InP (F-43m) with Tl on 3.12% of the In sites (6.1×10²⁰ cm⁻³) (periodic array of neutral dopants, at the undoped r2SCAN+rVV10 lattice, no spin-orbit coupling) was studied in HSE06 on r2SCAN geometries (remark: not checked against measurements), where its host-band free-carrier density normalised to the dopant density equals 0.00, its calculated band gap E_g of the undoped host equals 1.393 eV and its calculated E_g between filled and empty bands (doped supercell, sampled k-points) equals 1.334 eV. Within TASK on r2SCAN geometries, ZnTe (F-43m) with In on 6.25% of the Zn sites (1.1×10²¹ cm⁻³) (periodic array of neutral dopants, at the undoped r2SCAN+rVV10 lattice, no spin-orbit coupling) (remark: not checked against measurements; one dopant per cell can't show mixed charge states) is found to have a host-band free-carrier density normalised to the dopant density of 0.00. rutile GeO2 (P42/mnm) with Zr on 2.08% of the Ge sites (7.5×10²⁰ cm⁻³) (periodic array of neutral dopants, at the undoped r2SCAN lattice, no spin-orbit coupling) was studied in LAK on r2SCAN geometries (remark: not checked against measurements), where its host-band free-carrier density normalised to the dopant density equals 0.00. Within LAK on r2SCAN geometries, GaAs (F-43m) with Zr on 1.56% of the Ga sites (3.4×10²⁰ cm⁻³) (periodic array of neutral dopants, at the undoped r2SCAN lattice, no spin-orbit coupling) (remark: not checked against measurements; one dopant per cell can't show mixed charge states) is found to have a host-band free-carrier density normalised to the dopant density of 0.00. Within DFT-r2SCAN, InGaZnO4 (R3m) with [S_O] = 7.7×10²⁰ cm⁻³ (1.56% of all O sites) (Ga, Zn in separate layers, ordered array of neutral dopants, site adjacent to 1 Ga and 3 Zn atoms, undoped-host r2SCAN cell, site point group 3m, SOC off) (remark: not checked against measurements; another form is close in energy, and other methods may prefer it) is found to have a host-band free-carrier density normalised to the dopant density of 0.00. Within LAK on r2SCAN geometries, rutile GeO2 (P42/mnm) with a 2.08% Mo fraction on the Ge sublattice (7.5×10²⁰ cm⁻³) (without spin-orbit coupling, periodic arrangement of neutral dopant atoms, undoped bulk r2SCAN cell dimensions) (remark: not checked against measurements; one dopant per cell can't show mixed charge states) is found to have a host-band free-carrier density normalised to the dopant density of 0.00. cubic ZnS (F-43m) with Ga on 3.12% of the Zn sites (8.0×10²⁰ cm⁻³) (periodic array of neutral dopants, at the undoped r2SCAN lattice, no spin-orbit coupling) was studied in TASK on r2SCAN geometries (remark: not checked against measurements; one dopant per cell can't show mixed charge states), where its host-band free-carrier density normalised to the dopant density equals 0.00. Sn_Ti-doped cubic SrTiO3 (Pm-3m) at 6.25% Ti-site occupancy (1.0×10^21 cm^-3) (without spin-orbit coupling, periodic arrangement of neutral dopant atoms, undoped bulk r2SCAN cell dimensions) was studied in LAK on r2SCAN geometries (remark: not checked against measurements; forms that distort the whole host were lower), where its host-band free-carrier density normalised to the dopant density equals 0.00. Pmc21 MgZnO2 doped with 2.6×10^21 cm^-3 Hf on Mg sites (12.5% substitution) (chemically ordered alloy, supercell of neutral dopants, lattice constants from undoped r2SCAN, m dopant site, SOC not included) was studied in DFT-r2SCAN (remark: not checked against measurements; the host is distorted throughout the cell; one dopant per cell can't show mixed charge states), where its host-band free-carrier density normalised to the dopant density equals 0.00. Within LAK on r2SCAN geometries, Zr-doped Zn2SnO4 (P4122) with 6.25% of the Sn sites substituted (7.7×10²⁰ cm⁻³) (without spin-orbit coupling, periodic arrangement of neutral dopant atoms, undoped bulk r2SCAN cell dimensions) (remark: not checked against measurements) is found to have a host-band free-carrier density normalised to the dopant density of 0.00.